Simulation summary

| Formula | Space group | System | expt. | Functional | Remark | Result |
|---|---|---|---|---|---|---|
| Fe₂Co₅Ge | Pbam | - | - | GGA-PBEsol | - | volume 10.8 Å³ per atom |
| TaTi₃V₆W₂ | R3m | - | - | PET-OMAD-S (machine-learned potential) | - | transverse speed of sound in a polycrystal 2.016 km/s; elastic Debye temperature 275.3 K |
| Mg₂BrI₃ | Pm | - | - | rVV10 | - | lowest optical phonon at the zone centre (negative if imaginary) 61.20 cm⁻¹ |
| Ag4ZnIn2 | C2/m | (100) surface, 11.9 Å film | - | HSE | - | work function 3.88 eV |
| E-phase TiNiSi | - | - | - | OFR2 | - | density of states within about 0.4 eV of the Fermi level 0.521 states/eV per atom |
| In₆P₃AsSb₂ | Pm | Se(P) defect (site 2 of 3), substituted fraction x = 1/6 | - | SOGGA | doubtful | substitution energy -0.26 eV |
| C15 TiCo₂ | - | - | - | r²SCAN | - | density of states within about 0.4 eV of the Fermi level 1.322 states/eV per atom |
| La₂ScAg | P4mm | - | - | WC | - | density of states within about 0.2 eV of the Fermi level 1.459 states/eV per atom; mean Fermi velocity 2.638 10⁵ m/s |
| ScGa₂N₃ | Cmc2₁ | Hg(Ga) defect (site 2 of 2), substituted fraction x = 1/8 | - | vdW-DF-cx | - | computed widest gap near the Fermi level 1.757 eV; computed gap between filled and empty levels 0.000 eV |
| IrGe4 | P3121 | Fe substituting for Ir, 1 in 6 | - | HSE | - | density of states within about 0.4 eV of the Fermi level 0.172 states/eV per atom |
| CoTeS | P3m1 | nanosheet, 2 ML | - | r²SCAN | doubtful | work function 4.59 eV |
| (010) Hf₂ZrTiN₄ surface | C2/m | 4.7 Å thick | - | GGA-PBEsol | - | work function 3.45 eV |
| La₄PtSeS₂ | P2/m | N(S) defect (site 1 of 2), substituted fraction x = 1/8 | - | SCAN+rVV10 | doubtful: it includes the strain energy of another functional's geometry | substitution energy 2.22 eV |
| ZrS | P4/nmm | - | - | WC | - | density of states within about 0.4 eV of the Fermi level 0.609 states/eV per atom |
| Cd6HgS3Te4 | R3m | neutral S vacancy (site 3 of 3), 42-atom cell | - | SG4 | - | computed gap between filled and empty levels 0.000 eV |
| Sc3FeSi3 | C2/m | Co substituting for Fe, 1 in 6 | - | GGA-PBEsol | - | substitution energy -0.36 eV |
| In2B5N7 | Cm | - | - | AM05 | - | computed widest gap near the Fermi level 0.480 eV; computed gap between filled and empty levels 0.480 eV |
| (100) MoSi2-type Au₂Al surface | - | 11.7 Å thick | - | DFT-LDA | - | work function 4.86 eV |
| FePt₂Ni | I-4m2 | - | FePt2Ni (ferronickelplatinum, P4/mmm): density 15.39 g/cm³ | r²SCAN | - | lattice constant a 3.752 Å; lattice constant c 7.701 Å; density 15.46 g/cm³; mean distance to the nearest neighbour 2.653 Å; shortest distance between two atoms 2.653 Å |
| Ru₆IrAg | P4/mmm | Ir(Ag)× defect, 32 atoms per supercell | - | HSE | - | density of states within about 0.4 eV of the Fermi level 0.844 states/eV per atom |
| Cs2CdS2 | Ibam | Br substituting for S, 1 in 12 | - | r²SCAN | - | computed widest gap near the Fermi level 1.588 eV; computed gap between filled and empty levels 0.538 eV |
| (110) U₂PtC₂ surface | I4/mmm | 4.9 Å thick | - | DFT-LDA | - | magnetic moment 0.68 μB per atom |
| Mn₂₈Co | I-43m | - | - | r²SCAN | doubtful | lattice constant a 9.132 Å |
| Ca₂Rh | I4/mcm | - | - | optB86b-vdW | doubtful: it includes the strain energy of another functional's geometry | formation energy -0.35 eV per atom |